| Compound | Case | Method | Remark | Result |
|---|---|---|---|---|
| unsupported (-111) nanosheet comprising 6 cationic layers of m-ZrO<sub>2</sub> (P21/c) | bare, doped with 2 N for O and 1 O vacancy per 44 Å² cell, dopants in the middle layers | one-shot HSE06 on r²SCAN+rVV10 orbitals and geometries | not checked against measurements; the k-mesh can miss a band edge | ionisation energy (face with the higher vacuum level) 7.62 eV; ionisation energy (face with the lower vacuum level) 7.38 eV; electron affinity (face with the higher vacuum level) 3.34 eV; electron affinity (face with the lower vacuum level) 3.11 eV; computed band gap (counting any surface states) 4.28 eV |
| the reaction SiI* → I* + Si* on Cu(111) | - | RPBE//rev-vdW-DF2 | not checked against measurements | reaction energy (each species adsorbed separately) 0.10 eV |